At the MACE-MPA-0 (machine-learned potential) level, Ga7YP8 (space group P3m1) (remark: without LO-TO splitting) shows a highest phonon wavenumber at q = 0 (without LO–TO splitting) of 361 1/cm.

According to rev-vdW-DF2, Zr3S2Se4 (space group P-3m1) (fixed Sn3S2Se4 cell) has an electron effective mass m* of 0.56 m₀.

According to optB88-vdW, PbSnO2 (space group P4mm) has a computed bandgap energy of 1.09 eV.

According to PET-OMat-S (machine-learned potential), 4H-SiC ((0001) biaxial strain, ε = +1%) has an E_strained − E_unstrained of 3.703 meV atom⁻¹ and an average in-plane stress (tensile positive) of 5.533 GPa.

According to GGA-PBE, ZnSnPAs (space group Pmm2) has a lattice constant a of 4.124 angstrom, a b lattice parameter of 4.131 angstrom, a cell length c of 5.802 angstrom, a theoretical density of 4.872 g/cm3, an average nearest-neighbor distance of 2.468 angstrom and a minimum first-shell distance around As of 2.480 angstrom.

At the GGA-PBE level, Lu4ErV2B7 (space group Cmmm) shows a ΔHf of -0.04 eV/atom.

According to MACE-MPA-0 (machine-learned potential), Ba3HfSnO7 (space group I4mm) has a lowest optical phonon frequency at Γ (imaginary shown as negative) of 63.07 1/cm.

According to GGA-PBEsol, AlB3P4 (space group P-43m) ([111] axis strained uniaxially by +0.5%) (remark: doubtful) has an ε(0) of 10.5.

According to GGA-PBEsol, TaWNi6 (space group P-6m2) (-2.4% biaxial strain in the (0001) plane) has a N(E) within ~0.2 eV of EF of 0.459 states/eV per atom, an E_strained − E_unstrained of 23.95 meV atom⁻¹ and an average in-plane stress (tensile positive) of -14.52 GPa.

At the PET-OMAD-S (machine-learned potential) level, hcp Cu (biaxially strained by +2% in the (0001) plane, cell otherwise fixed) shows a lowest optical phonon frequency at Γ (imaginary shown as negative) of 99.31 1/cm.

At the GGA-PBE level, Sn4Ge3 (space group C2/m) (at p = 4 GPa) shows a computed bandgap energy of 0.00 eV.

According to GGA-PBEsol, Cs3AlO3 (space group P2_1/c) ([100]–[010] shear strain: +1.5%) (remark: doubtful) has a mh* (harmonic average over directions) of 5.657 m₀.

According to GW (G0W0@PBE), AuI (space group P4_2/ncm) has a computed bandgap energy of 2.26 eV.

According to PBE+D3(BJ), Te (space group P4/mmm) has a computed bandgap energy of 0.00 eV. In the lab, Te (helical chains) shows a band gap of 0.33 eV.

At the GGA-PBEsol level, BaFBr (space group P4/nmm) (fixed SrFBr cell) shows a lowest optical phonon frequency at Γ (imaginary shown as negative) of 79.00 1/cm, a mean high-frequency relative permittivity of 3.664, a static refractive index n(0) averaged over directions of 1.914 and an extraordinary minus ordinary refractive index of -0.037.

According to GGA-PBE, Li2Ca2SbAs (space group Pmm2) has a ΔHf of -0.84 eV/atom.